Calculated properties

Q: What does DFT (PBEsol) give for Li1 Pd2 Sn1 in Fm3̄m (remark: not checked against measurements; the lattice has imaginary phonons at 295 K in one or more functionals)?
A: The specific Sharvin conductance, (001) plane is 0.920 ×10¹⁵ S/m², the specific Sharvin conductance, (110) plane is 0.912 ×10¹⁵ S/m², the specific Sharvin conductance, (111) plane is 0.928 ×10¹⁵ S/m² and the mean ballistic G/A, averaged over all planes is 0.918 ×10¹⁵ S/m².

Task: estimate the LAK result for In1 Mg3 in P6₃/mmc (r2SCAN-optimized geometry).
Answer: specific Sharvin conductance, (0001) plane 0.738 ×10¹⁵ S/m², specific Sharvin conductance, (101̄0) plane 0.702 ×10¹⁵ S/m², specific Sharvin conductance, (112̄0) plane 0.722 ×10¹⁵ S/m² and specific Sharvin conductance, (101̄1) plane 0.743 ×10¹⁵ S/m²

Task: estimate the r2SCAN meta-GGA result for Pd1 Sc1 Sn1 in P6̄2c (r2SCAN-optimized geometry).
Answer: specific Sharvin conductance, (0001) plane 0.269 ×10¹⁵ S/m², specific Sharvin conductance, (101̄0) plane 0.115 ×10¹⁵ S/m², specific Sharvin conductance, (112̄0) plane 0.114 ×10¹⁵ S/m² and specific Sharvin conductance, (101̄1) plane 0.204 ×10¹⁵ S/m²

Task: estimate the LAK result for Ge3 Li1 Sr2 in Fmmm (r2SCAN-optimized geometry with lattice parameters a < b < c).
Answer: specific Sharvin conductance, (111) plane 0.0820 ×10¹⁵ S/m²

Q: What does r2SCAN meta-GGA give for Ir3 La1 in R3̄m (r2SCAN-optimized geometry)?
A: The specific Sharvin conductance, (0001) plane is 0.423 ×10¹⁵ S/m², the specific Sharvin conductance, (101̄0) plane is 0.444 ×10¹⁵ S/m², the specific Sharvin conductance, (112̄0) plane is 0.443 ×10¹⁵ S/m² and the specific Sharvin conductance, (101̄1) plane is 0.445 ×10¹⁵ S/m².

Q: What does r²SCAN + spin-orbit coupling give for Zr4Al3 in P6/mmm (remark: not checked against measurements)?
A: The specific Sharvin conductance, (0001) plane is 0.491 ×10¹⁵ S/m², the specific Sharvin conductance, (101̄0) plane is 0.338 ×10¹⁵ S/m², the specific Sharvin conductance, (112̄0) plane is 0.335 ×10¹⁵ S/m², the specific Sharvin conductance, (101̄1) plane is 0.475 ×10¹⁵ S/m² and the mean ballistic G/A, averaged over all planes is 0.433 ×10¹⁵ S/m².

Q: What does r²SCAN + spin-orbit coupling give for B2 IrAl in Pm3̄m (r2SCAN-optimized geometry)?
A: The specific Sharvin conductance, (001) plane is 0.306 ×10¹⁵ S/m², the specific Sharvin conductance, (110) plane is 0.291 ×10¹⁵ S/m² and the specific Sharvin conductance, (111) plane is 0.293 ×10¹⁵ S/m².

Task: estimate the DFT (PBEsol) result for W2OsB2 in Pnnm (r2SCAN structure, axes c < a < b).
Answer: specific Sharvin conductance, (111) plane 0.615 ×10¹⁵ S/m²

Task: estimate the HSE06 hybrid DFT result for Au2 La1 Si2 in I4/mmm (r2SCAN-optimized geometry).
Answer: specific Sharvin conductance, (001) plane 0.425 ×10¹⁵ S/m², specific Sharvin conductance, (100) plane 0.424 ×10¹⁵ S/m², specific Sharvin conductance, (110) plane 0.413 ×10¹⁵ S/m², specific Sharvin conductance, (101) plane 0.428 ×10¹⁵ S/m² and specific Sharvin conductance, (111) plane 0.419 ×10¹⁵ S/m²

Task: estimate the LAK result for Lu1 Sn2 Zn1 in P4/nmm (r2SCAN-optimized geometry).
Answer: specific Sharvin conductance, (001) plane 0.408 ×10¹⁵ S/m², specific Sharvin conductance, (100) plane 0.585 ×10¹⁵ S/m², specific Sharvin conductance, (110) plane 0.538 ×10¹⁵ S/m², specific Sharvin conductance, (101) plane 0.562 ×10¹⁵ S/m² and specific Sharvin conductance, (111) plane 0.531 ×10¹⁵ S/m²

Task: estimate the HSE06 hybrid DFT result for alpha-aluminum (r2SCAN-optimized geometry).
Answer: specific Sharvin conductance, (001) plane 1.49 ×10¹⁵ S/m², specific Sharvin conductance, (110) plane 1.40 ×10¹⁵ S/m² and specific Sharvin conductance, (111) plane 1.43 ×10¹⁵ S/m²

Task: estimate the r²SCAN + spin-orbit coupling result for Mg1 P1 Pd5 in P4/mmm (remark: not checked against measurements).
Answer: specific Sharvin conductance, (001) plane 0.449 ×10¹⁵ S/m², specific Sharvin conductance, (100) plane 0.334 ×10¹⁵ S/m², specific Sharvin conductance, (110) plane 0.357 ×10¹⁵ S/m², specific Sharvin conductance, (101) plane 0.402 ×10¹⁵ S/m², specific Sharvin conductance, (111) plane 0.398 ×10¹⁵ S/m² and mean ballistic G/A, averaged over all planes 0.406 ×10¹⁵ S/m²